When a (1 1 0)-oriented cubic K2SiF6 surface (space group Fm-3m, no. 225) (film 11.5 angstroms in thickness) is calculated with GGA-PBEsol, the ionisation energy is 8.34 eV.

When a (0 0 1)-oriented scheelite-type YAsO4 surface (film 5.6 angstroms in thickness) is calculated with GGA-PBEsol, the ionisation energy is 7.42 eV.

When a (0 1 0)-oriented Al1 Ga1 In3 P5 surface (space group Cm, no. 8) (film 8.1 angstroms in thickness) is calculated with HSE06@PBE, the ionisation energy is 5.79 eV.

When a sheet of 3R-MoSSe (space group R3m) (1 layer) is calculated with HSEsol (remark: doubtful), the ionisation energy is 6.50 eV.

We ran HSE on a two-dimensional (2D) nanosheet of In1 Se1 and found that its ionisation energy is 6.05 eV.

We ran LDA on a two-dimensional (2D) nanosheet of As2 Se3 (space group C2/m, no. 12) (4L) and found that its ionisation energy is 5.13 eV.

We ran GGA-PBEsol on a (1 0 0)-oriented In3 P2 Sb1 surface (space group I-4m2, no. 119) (film 4.3 angstroms in thickness) and found that its ionisation energy is 4.75 eV.

We ran r²SCAN on a (100) film of ZnO (about 11 Å thick, with Cd for the outermost Zn) and found that its ionisation energy is 5.50 eV.

We ran PBE0@PBE on a (11-20)-oriented Al2 As1 Ga1 P2 surface (space group P3m1, no. 156) (film 7.9 angstroms in thickness) and found that its ionisation energy is 6.24 eV.

We ran GGA-PBEsol on a (1 1 0)-oriented CsCl-type CsI surface (space group Pm-3m, no. 221) (film 9.6 angstroms in thickness) and found that its ionisation energy is 4.92 eV. Measurements on CsI (Pm-3m) find an ionisation energy of 6.45 eV (photoelectric threshold).

We ran HSE on a (11-20)-oriented Al2 As1 P1 surface (space group R3m, no. 160) (film 9.9 angstroms in thickness) and found that its ionisation energy is 5.95 eV.

When the (1 1 0) surface plane of orthorhombic tridymite (SiO2) (space group C2221, no. 20) (film 4.4 angstroms in thickness) is calculated with GGA-PBEsol, the ionisation energy is 8.37 eV. As measured, SiO2 (amorphous) has an ionisation energy of 9.4 eV.